A Ga atom (bonded to 5 O; 3.55 Å from the defect) at interstitial H (charge -1; as H on metal; nearest metals Ga at 1.5 Å, Ga at 2.7 Å, Ga at 2.8 Å, Ga at 3.2 Å and Zn at 3.4 Å) in amorphous GaZnO_x (Ga/Zn = 5/1) was studied in LAK on r2SCAN geometries (remark: such values missed their lab check; a learned potential made the glass; usually not the lowest form at this charge), where its gallium-71 quadrupolar coupling C_Q equals -26.0 MHz. [VO(H$_{3}$SiO$_{4}$)(OH)(H$_{2}$O)$_{3}$]⁺(aq) + H$_{4}$SiO$_{4}$(aq) ⇌ [VO(H$_{3}$SiO$_{4}$)$_{2}$(H$_{2}$O)$_{3}$]⁺(aq) + H$_{2}$O (ligand, in any protonation state: silicate) was studied in r2SCAN-D4/SMD//B3LYP-D4 with no outer waters (remark: not checked against measurements, and ωB97M-V/SMD's mean absolute error on binding constants is 9.3 log units), where its log K value for the reaction at 25 °C equals -0.3. Within r2SCAN+rVV10 on rescaled r2SCAN geometries, interstitial F in ZrC (Fm-3m) (F takes a site of C and pushes that atom out, under 1 bar each of HF and H2, if no compound forms) (remark: not checked against measurements) is found to have a log₁₀ solubility of F (F/host atomic ratio) at 100 °C of -28.2, a log₁₀ solubility of F (F/host atomic ratio) at 400 °C of -17.1 and a log₁₀ solubility of F (F/host atomic ratio) at 800 °C of -11.9. Within LAK on r2SCAN geometries, an O atom (bonded to 2 Ga and 1 Zn; 3.61 Å from the defect) at interstitial H (charge +1; as a hydroxyl; nearest metals Zn at 2.2 Å, Zn at 2.5 Å, Ga at 2.7 Å, Zn at 2.7 Å and Ga at 2.8 Å) in amorphous GaZnO_x (Ga/Zn = 1/1) (remark: such values missed their lab check; a learned potential made the glass; includes a lasting rearrangement of the glass) is found to have a ¹⁷O C_Q of 5.12 MHz. Within RPBE, an O vacancy near the SiO$_{2}$/Al$_{0.25}$Ga$_{0.75}$N interface, polar faces of Al$_{0.25}$Ga$_{0.75}$N (1.1 Å into the amorphous SiO2 from interface 2, the N face, (000-1), of Al0.25Ga0.75N against SiO2, total charge 0, reaction: Si-Si + H2O → Si-OH + H-Si) (remark: one path at one site in one model; the bonds that change differ from those named; an end point may not be fully relaxed; more than one step, with one saddle converged; the path dips below its end; not checked against measurements) is found to have an E$_{a}$,rev of 1.88 eV. the H-decorated V_O near the interface between the (001) face of monoclinic HfO$_{2}$ and amorphous SiO$_{2}$ (distance to interface 1 = 2.5 Å, in m-HfO$_{2}$) was studied in r²SCAN (remark: one site in one model; the passivant doesn't stay bonded at the defect; a nearby site is lower; a lower state of another sort isn't counted; its depth differs with its charge; the same calculation in HSE06 missed its lab check), where its (+3/+1) charge transition level above the VBM of monoclinic HfO$_{2}$ equals 1.88 eV. Within HSE06-D3(BJ)//r2SCAN+rVV10, the reaction O-Mg(C5H5)* + H2 → O-MgH* + CpH (co-reactant's ligand exchange; following O-H* + MgCp2 → O-Mg(C5H5)* + CpH; the grafted Mg is bonded to one O and one OH of the surface) on α-cristobalite SiO$_{2}$(101) with a single-silanol density of 4.9 nm⁻² (1.63 nm² surface cell) is found to have a calculated E$_{LUMO}$ − E$_{HOMO}$ of the thin slab before the step (surface states counted) of 4.80 eV, an E$_{HOMO}$ − E$_{vac}$ of the slab before the reaction step of -6.37 eV, a position of the initial slab's lowest empty electronic state relative to E$_{vac}$ of -1.57 eV, a calculated gap between the highest occupied and lowest unoccupied levels of the thin slab at the transition state (surface states included) of 5.22 eV, a calculated thin-slab band gap including surface states after the reaction and removal of any gaseous product of 6.01 eV and an E$_{HOMO}$ − E$_{vac}$ of the slab after the reaction step with any gaseous product removed of -7.49 eV. Within r2SCAN molecular dynamics, a lattice N atom given an initial recoil energy in disilicon dinitride oxide (Si$_{2}$N$_{2}$O) (sinoite structure, axes c < b < a, PKA bonded to 3 Si, 200-atom supercell, 0 K, recoil about 3° off [001] and 63° from the nearest bond direction, impact parameter 0.2 Å to the N atom 4.8 Å ahead) (remark: not checked against measurements) is found to have a stored defect energy after relaxation (61.6 eV PKA) of 7.96 eV. SiHCl$_{3}$ on the Si-terminated (112) surface of tetragonal MoSi$_{2}$ bearing 1.8 C$_{6}$H$_{6}$ species per nm² (1.65 nm² surface supercell) was studied in optB88-vdW//rev-vdW-DF2 (remark: the same calculation in rev-vdW-DF2 missed its lab check on clean surfaces), where its ΔE$_{ads}$ (negative for stable adsorption) equals -0.75 eV. Within r²SCAN, a Mn atom occupying a B lattice site (MnB) in c-boron nitride (N↑ − N↓ equivalent to 2 μB at q = +2 and 1 μB at q = +1) (remark: such values missed their lab check) is found to have a reorganization energy in charge state +2, from the optimized geometry of charge state +1 of 0.32 eV, a S (q = +2, from the q = +1 geometry) of 2.6, an energy of the effective phonon mode at charge +2, 1D configuration coordinate for the +2/+1 transition of 100 meV, a reorganization energy in charge state +1, from the optimized geometry of charge state +2 of 0.34 eV, a S (q = +1, from the q = +2 geometry) of 2.7 and an energy of the effective phonon mode at charge +1, 1D configuration coordinate for the +2/+1 transition of 108 meV. Within LAK on r2SCAN geometries, the F-43m GaP host with tellurium incorporated at 3.12% of the phosphorus lattice positions (7.7×10²⁰ cm⁻³) (neutral dopants on a regular lattice, r2SCAN cell of the dopant-free crystal, SOC off) (remark: the same calculation in HSE06 missed its lab check; the sampled k-points may miss some valleys) is found to have a m*$_{e}$,opt of the undoped host at matched carrier density with jellium compensation of 0.443 m0 and an unscreened plasma frequency of the undoped host with the same number of electrons in a jellium background of 1.55 eV. Within r²SCAN, Au diffusion via vacancies in niobium mononitride (NbN) (P$\bar{6}$m2, #187) (substitutional on the N site, paired with V_N) is found to have a Bader charge of Au in the lowest-energy configuration of -1.01 e, a local magnetic moment on Au in the most stable configuration of 0 μB, a defect relaxation volume in the ground state of 17.0 Å³, a shortest Au-Nb distance in the lowest-energy state of 2.41 Å and a shortest Au-N distance in the lowest-energy state of 2.69 Å. Within PBEsol ΔSCF on HSE06 geometries, a Ge atom (bonded to 4 Si at 2.41 to 2.70 Å; 2.1 Å from the defect's centre; 6.6 Å into the Si0.75Ge0.25 from the interface) at a Ge vacancy (charge -2; 7.7 Å into the Si0.75Ge0.25 from the interface) in a stack of SiO$_{2}$/Si$_{0.75}$Ge$_{0.25}$(001) stack with the Si$_{0.75}$Ge$_{0.25}$ coherently strained to silicon (remark: atoms' shifts narrowly missed their lab check; one small model of the interface; the alloy is an ordered stand-in) is found to have a defect-induced shift in the Ge 2p binding energy of the same atom of -0.92 eV, an initial-state Ge 2p binding energy shift relative to the same atom in the defect-free structure of -0.84 eV and a screening part of the defect-induced Ge 2p core-level shift (same atom, with vs. without the defect) of -0.08 eV. Within PBEsol on HSE06 geometries, the Mg–vacancy pair (MgC–VC) in cubic diamond (carbon) (charge -1, spin 3/2, about C2h symmetry, nucleus: C with 4 C at 1.49 to 1.55 Å, 1.49 Å from the atom with the most spin, mean of 4 alike) (remark: the ground state is unsure; not a gapped ground state in this method) is found to have an isotropic ¹³C hyperfine coupling constant of -3.86 MHz, a b(¹³C) (where A∥ = a + 2b) of 0.44 MHz and a spin-up minus spin-down electron count in the atom's Voronoi cell of 0.001 electrons. Within rev-vdW-DF2, the band of the symmetric C-H stretch of CH3 bonded to C (2 modes per cell) at the reacting site before the step O-AlMe(OiPr)* + H2O → O-Al(OH)(OiPr)* + CH4 (earlier: AlMe2(OiPr) monomer binds at O-H and loses Me as CH4) on amorphous InGaZnO$_{4}$ slab bearing 6.9 OH per square nanometer of surface (1.2 nm² supercell) (remark: one small patch, and a learned potential made the glass) is found to have an avg. bond length (stretching bonds) of 1.103 Å. the cleavage of adsorbed SiH$_{3}$CH$_{3}$ to adsorbed SiH$_{2}$CH$_{3}$ plus adsorbed H on Ru/Si-terminated CsCl-type RuSi(110) precovered to 6.2 CO per nm² (0.97 nm² surface supercell) was studied in RPBE//rev-vdW-DF2 (remark: not checked against measurements; it may split as it lands), where its surface reaction energy ΔE, each adsorbate in its own cell equals -0.23 eV. Within r²SCAN, an O atom (bonded to 3 In and 1 Zn; 3.93 Å from the defect) at interstitial H (charge -1; as H on metal; nearest metals In at 1.9 Å, In at 2.0 Å, In at 2.9 Å, Zn at 3.1 Å and Zn at 3.4 Å) in amorphous InZnO_x (In/Zn = 5/1) (remark: such values missed their lab check; a learned potential made the glass; usually not the lowest form at this charge) is found to have a ¹⁷O C_Q of -2.46 MHz and an EFG asymmetry parameter η of 0.64. Within r²SCAN, Hf-doped MgZnO$_{2}$ (Pmc2₁), 6.25% Hf_Mg, 1.3×10²¹ cm⁻³ (ordered alloy supercell, periodic charge-neutral doping, pristine r2SCAN lattice constants) (remark: the same calculation in HSE06 missed its lab check) is found to have a Δm*$_{opt}$/m*$_{opt}$ due to SOC (rigid-band undoped host, same electron count) of 0.0 %. Within PBEsol on HSE06 geometries, an N dangling bond (backed by two Si and one Ga) (charge -1; 1.3 Å into the amorphous Si3N4 from the interface at the metal face (0001) of Al0.25Ga0.75N; nearest its centre are N at 0.0 Å, Si at 1.7 Å and Si at 1.8 Å) in a stack of Si$_{3}$N$_{4}$/Al$_{0.25}$Ga$_{0.75}$N (polar faces) (remark: atoms' shifts narrowly missed their lab check; one small model of the interface) is found to have a defect-induced initial-state Si 2p core-level shift for one atom 3.5 Å from the defect center of -0.50 eV and a defect-induced initial-state Si 2p core-level shift for one atom 3.6 Å from the defect center of -0.54 eV. A lattice Se atom given an initial recoil energy in tungsten(IV) selenide (WSe$_{2}$) (2H polytype (3 W neighbours), 150-atom box at 0 K on the r2SCAN+rVV10 lattice, knock-on aimed ~3° off one bond, into its partner, 3° from head-on at a bonded neighbour, 46° from the c axis, clearing the W atom 2.5 Å ahead by 0.1 Å, single 35.7 eV knock-on run) was studied in PBEsol on r2SCAN geometries (remark: not checked against measurements), where its highest potential energy of any trajectory frame, referenced to the ideal crystal equals 25.16 eV. Within BEEF-vdW on rev-vdW-DF2 geometries, an ordered monolayer of the carboxylic acid C13H26O2 (R-COOH → RCOO* + ½ H2, R = dodecyl) on bare Ni(111) surface (surface density 5.5 molecules per nm², 2 in each cell) (remark: not checked against measurements) is found to have a per-molecule reaction energy ΔE$_{r}$ (from the uncoated surface and gaseous reactant, ΔE$_{r}$ < 0 favorable) of -1.19 eV and a bare-substrate work function of 5.28 eV. Within detailed balance with unit sticking on r2SCAN+rVV10//rev-vdW-DF2, CH$_{3}$N(CH$_{3}$)CH$_{2}$CHCH$_{2}$ on the (101) face of Al/Cu-terminated θ-CuAl$_{2}$ (remark: the same calculation in rev-vdW-DF2 missed its lab check on binding energies) is found to have a log10 k$_{des}$ (s⁻¹) at 200 °C of -0.4, a log10 k$_{des}$ (s⁻¹) at 300 °C of 2.9 and a log10 k$_{des}$ (s⁻¹) at 400 °C of 5.3. the reaction CHC* → CH* + C* on Al/Cu-terminated η2-CuAl(001) (axes b < c < a) was studied in r2SCAN+rVV10//rev-vdW-DF2 (remark: the same calculation in rev-vdW-DF2 missed its lab check; the surface itself rearranges), where its activation energy from the adsorbed reactant equals 1.85 eV. H$_{3}$O⁺-mediated hydrolytic cleavage of the Si-O linkage in Si(CH$_{2}$CH$_{2}$CF$_{3}$)(CH$_{3}$)$_{2}$-OSiH$_{3}$, a cluster model for a silylated oxide or low-k dielectric film, in water (3 additional explicit water molecules, 1 M etchant, associative mechanism) was studied in PBE0-D3(BJ)/SMD//B3LYP-D4 (remark: this method missed its lab check; the change with temperature is unreliable; probably too high, as the hydronium must stay beside the bond), where its log10 k (Eyring, per bond, k in s⁻¹, 80 °C, 1 M etchant) equals -3.8 and its log10 k (Eyring, per bond, k in s⁻¹, 160 °C, 1 M etchant) equals -2.5. The reaction Al-O + H2 → Al-H + H-O of one molecule with one Al-O bond in amorphous phase of Zr$_{2}$Al$_{2}$O$_{7}$ (one typical bond, r(Al–O) = 1.83 Å, CN(attacked Al) = 5 O, CN(leaving O) = 2 Al + 1 Zr, θ at O = 105°, 152° relative to the bond) was studied in rev-vdW-DF2 on r2SCAN+rVV10 geometries (remark: not checked against measurements; a learned potential made the glass; the search is unsure in glasses with a metal), where its encounter complex energy relative to the infinitely separated molecule and glass equals 0.64 eV. Within r2SCAN on HSE06 geometries, the Si-Zr pair (SiHf–ZrHf) in monoclinic hafnium dioxide (P2$_{1}$/c, #14) (charge +1, spin 1/2, about C1 symmetry, nucleus: Hf with 7 O at 2.02 to 2.27 Å, 2.15 Å from the atom with the most spin) (remark: the isotropic part lacks core polarization) is found to have an isotropic hyperfine coupling constant of ¹⁷⁷Hf of -8.59 MHz and a ¹⁷⁷Hf anisotropic hyperfine parameter b (A∥ = a + 2b) of 0.68 MHz. gaseous PtHMe(cod) (name: (1,5-cyclooctadiene)hydrido(methyl)platinum) was studied in binary-encounter-Bethe (BEB) theory on Hartree-Fock orbitals with an ωB97M-V threshold (remark: not checked against measurements), where its total electron-impact ionization cross section at 50 eV equals 26.7 Å², its total electron-impact ionization cross section at 70 eV equals 28.3 Å², its total electron-impact ionization cross section at 100 eV equals 27.6 Å², its total electron-impact ionization cross section at 200 eV equals 22.0 Å², its total electron-impact ionization cross section at 500 eV equals 13.0 Å² and its total electron-impact ionization cross section at 1000 eV equals 7.87 Å². An O atom (of a hydroxyl; neighbours Ga at 1.95 Å (which has 5 O), In at 2.15 Å (6 O); H at 1.011 Å; 1.01 Å from the defect) at interstitial H (charge -1; as a hydroxyl; nearest metals Ga at 2.3 Å, In at 2.7 Å, Zn at 2.7 Å, In at 2.9 Å and In at 3.0 Å) in amorphous multicomponent oxide with In, Ga and Zn cations in a mole ratio of 2:1:3 was studied in HSE06 on r2SCAN geometries (remark: such values missed their lab check; a learned potential made the glass; the structure isn't a minimum in HSE06; it may ionize in a larger cell; metals trap two of the electrons, and in HSE06 such forms are almost never as stable as charge +1), where its ¹⁷O C_Q equals 4.63 MHz and its EFG asymmetry parameter η equals 0.69. an As vacancy near the interface of pseudomorphic In0.5Ga0.5As on InP(001) (9.6 Å into the In0.5Ga0.5As from interface 2, at a site bonded to 2 Ga + 2 In) was studied in TASK (remark: one site in one model; the same calculation in HSE06 missed its lab check), where its U_eff = E(q+1) + E(q−1) − 2E(q) at q = +2 equals -0.52 eV and its U_eff = E(q+1) + E(q−1) − 2E(q) at q = +1 equals 1.46 eV. a Ge dangling bond (backed by three O) with added H near the interface of GeO2 on Ge(111) (5.9 Å into the amorphous GeO2 from interface 2) was studied in r²SCAN (remark: one site in one model; its depth differs with its charge; a lower structure may be missing; not checked against measurements), where its E$_{bind}$(H) referenced to H interstitial 4.7 Å deep in a-GeO$_{2}$, E$_{F}$ = E$_{V}$ of Ge, positive for binding equals 1.08 eV and its energy gained by binding H, relative to interstitial H 4.7 Å into a-GeO$_{2}$, for E$_{F}$ at the centre of the Ge gap equals 1.34 eV. Within r2SCAN-D4/SMD//B3LYP-D4 with 12 explicit outer waters, the reaction [Cd(H$_{3}$SiO$_{4}$)(H$_{2}$O)$_{5}$]⁺ + H$_{3}$SiO$_{4}$⁻ ⇌ [Cd(H$_{3}$SiO$_{4}$)$_{2}$(H$_{2}$O)$_{4}$] + H$_{2}$O in water (ligand, in any protonation state: silicate) (remark: the same calculation in ωB97M-V/SMD missed its lab check; the method's mean absolute error on like measurements is 2.9 log units) is found to have a log₁₀ K$_{bind}$ (25 °C) of 2.7. gaseous Ni(dmae)2 (name: bis(2-dimethylaminoethoxo)nickel) was studied in binary-encounter-Bethe (BEB) theory on Hartree-Fock orbitals with an ωB97M-V threshold (remark: not checked against measurements), where its total electron-impact ionization cross section at 50 eV equals 26.2 Å², its total electron-impact ionization cross section at 70 eV equals 29.1 Å², its total electron-impact ionization cross section at 100 eV equals 29.5 Å², its total electron-impact ionization cross section at 200 eV equals 25.1 Å², its total electron-impact ionization cross section at 500 eV equals 15.6 Å² and its total electron-impact ionization cross section at 1000 eV equals 9.67 Å².